DFT results

At the GGA-PBEsol level, Al2B2N3Sb in No. 156 (pressurized to 5 GPa) shows a length of lattice vector a of 3.084 Å, a lattice parameter c of 10.45 Å, a density of 4.615 g/cc, an average distance from each atom to its closest neighbor of 1.724 Å, a distance from aluminum to the closest atom in its first coordination shell of 1.874 Å and a longest center-to-vertex distance in the Al coordination polyhedron of 1.883 Å.